* CdCa₂I₆ (P3̄1m): HSE06+D3 theoretical direct band gap 3.595 eV